compound & system & functional & remark & surface stress f along the 5.16 Å cell axis (f > 0 for tension) [N/m] & surface stress ⊥ 5.16 Å cell edge (+ tensile, − compressive) [N/m] & unsigned shear surface stress along the cell's 5.16 Å side [N/m] \\
\hline
slab model of the tetragonal HfO₂ (100) surface (P42/nmc, free-standing, 8 cation layers) & indices for (a, b, c) = (3.6, 3.6, 5.2) Å, 2 H₂O(ads) per 37 Å² on each side & r2SCAN+rVV10 & not checked against measurements & -1.36 & 2.67 & 0.03 \\
a free-standing (112) film of 8 cation layers cut from tetragonal (P42/nmc) ZrO2 & indexed on a 3.6 × 3.6 × 5.2 Å cell, at +1.5% biaxial strain, bare & r2SCAN+rVV10 & not checked against measurements; it may have no barrier to the lower form; only metastable & -4.98 & 3.09 & 0.02 \\